Simulation summary

A complex of W at the Hf position and Si at the Hf position in monoclinic HfO2 (P21/c) (charge +1, spin 1/2, about C1 symmetry, nucleus: Hf with 7 O at 2.04 to 2.25 Å, 3.42 Å from the atom with the most spin) was studied in HSE (remark: hardly checked against measurements for such a metal; the isotropic part lacks core polarization), where its isotropic hyperfine coupling constant of ¹⁷⁷Hf equals 13.7 MHz and its ¹⁷⁷Hf anisotropic hyperfine parameter b (A∥ = a + 2b) equals 0.43 MHz.